First-principles data

formula; space group; method; remark; result
Ba2CuSi2O7; P-421m, tetragonal; MACE-MPA-0 (machine-learned potential); -; "elastic constant C44 31.85 GPa; Poisson's ratio (Hill average) 0.300; longitudinal speed of sound in a polycrystal 5.328 km/s; transverse speed of sound in a polycrystal 2.847 km/s; elastic Debye temperature 376.9 K"
Mg6Y2Zr; P6/mmm; PET-OMat-S (machine-learned potential); -; "elastic constant C44 21.53 GPa; Poisson's ratio (Hill average) 0.237; longitudinal speed of sound in a polycrystal 5.073 km/s; transverse speed of sound in a polycrystal 2.980 km/s; elastic Debye temperature 337.3 K"
Pt4Cu; R-3m, rhombohedral; PET-OMat-S (machine-learned potential); -; "elastic constant C44 38.22 GPa; Poisson's ratio (Hill average) 0.380; longitudinal speed of sound in a polycrystal 3.958 km/s; transverse speed of sound in a polycrystal 1.744 km/s; elastic Debye temperature 237.9 K"
Sr2Cu4Ga3Sn; P-4m2; PET-OMAD-S (machine-learned potential); doubtful: the cell is unstable against strain in DFT; "elastic constant C44 12.81 GPa; Poisson's ratio (Hill average) 0.362"